{"compound": "Cr2Fe3Ni4", "space_group": "C2/m", "method": "SevenNet-l3i5 (machine-learned potential)", "volume [Å³ per atom]": 11.1}
{"compound": "RhCoHgAl", "space_group": "F-43m", "system": "constrained to the RhCoZnAl lattice", "method": "DFT-LDA", "density of states within about 0.2 eV of the Fermi level [states/eV per atom]": 0.555, "mean Fermi velocity [10⁵ m/s]": 3.629, "largest spin moment on one atom [μB]": 0.000}
{"compound": "La3CuN3", "space_group": "P4/mmm", "method": "r²SCAN", "density of states within about 0.2 eV of the Fermi level [states/eV per atom]": 0.206, "shear modulus (Hill average) [GPa]": 63.09, "Young's modulus (Hill average) [GPa]": 161.2, "elastic constant C11 [GPa]": 199.7, "elastic constant C12 [GPa]": 79.12, "elastic constant C13 [GPa]": 66.25}
{"compound": "Ti2Ru6C", "space_group": "Fm-3m", "method": "GGA-PBEsol", "volume [Å³ per atom]": 13.0}
{"compound": "Zr2CoIn8", "space_group": "P4/mmm", "method": "PET-OMat-S (machine-learned potential)", "formation energy [eV per atom]": -0.17}
{"compound": "Ta2SiSeTe", "space_group": "P3m1", "system": "uniaxial ε_[1-100] = +2%, ε⊥ = 0", "method": "DFT-LDA", "density of states within about 0.2 eV of the Fermi level [states/eV per atom]": 0.286}
{"compound": "Ga2Al2AsSb3", "space_group": "Fmm2", "system": "Aem2-ordered", "method": "GGA-PBEsol", "energy relative to the Pmm2 order [meV/atom]": -3.015}
{"compound": "Sn4Hg2S3Te3", "space_group": "Pm", "method": "HSEsol", "theoretical band gap [eV]": 0.80}